First-principles data

With r2SCAN+U, we obtain for YNiCoO₄ (P1̄, triclinic) a ΔH_f of -2.17 eV per atom.

Calculations on Mn₄O₅(OH)₃ (P1, triclinic) with r2SCAN+U yield a max. atomic moment of 3.42 μ_B, a μ_0M_s of 1.37 T and a lowest energy among non-FM spin configurations, referenced to FM of 21 meV per magnetic atom.

Calculations on a LaCrCoSi₂(103) slab (P4/nmm, tetragonal) with PBEsol yield a work function Φ of 3.69 eV.

Calculations on Co₄Ni₇PtH (P4/mmm, tetragonal) with r2SCAN yield a volume of 10.4 Å^3/atom.